Simulation summary

Formula & Symmetry & Functional & Calculated bandgap [eV] \\
\hline
Ti₁₂AlIn₃N₄ & No. 229 & PBE & 0.0 \\
MgZnSc₂Al₂O₈ & No. 44 & PBEsol & 3.7 \\